Simulation summary

WTi4C5 (P-6m2) by MACE-MPA-0 (machine-learned potential) -> Voigt–Reuss–Hill shear modulus 61.69 GPa, VRH Young's modulus 172.2 GPa, single-crystal elastic constant C11 450.9 GPa, single-crystal elastic constant C12 207.3 GPa, single-crystal elastic constant C13 164.2 GPa, single-crystal elastic constant C33 496.0 GPa
SrRu2GeAs (I4mm) by PET-OMat-S (machine-learned potential) -> Voigt–Reuss–Hill shear modulus 54.76 GPa, VRH Young's modulus 132.3 GPa, single-crystal elastic constant C11 184.8 GPa, single-crystal elastic constant C12 55.59 GPa, single-crystal elastic constant C13 37.91 GPa, single-crystal elastic constant C33 92.47 GPa